Formula; Space group; Case; Functional; Remark; Result
VTiSi4; Amm2; -; MS2; doubtful: it includes the strain energy of another functional's geometry; formation energy -0.29 eV/atom
Nb5CN4; R-3m, #166; -; PET-OMAD-S (machine-learned potential); -; "elastic constant C44 186.3 GPa; Poisson's ratio (Hill average) 0.295; longitudinal speed of sound in a polycrystal 7.611 km/s; transverse speed of sound in a polycrystal 4.104 km/s; elastic Debye temperature 620.2 K"
HfSnSSe3; -; sheet; DFT-PBE; doubtful; work function 5.85 eV
Hf4SnO10; C2/m; -; MACE-MPA-0 (machine-learned potential); without LO-TO splitting; highest zone-center phonon frequency 658 cm-1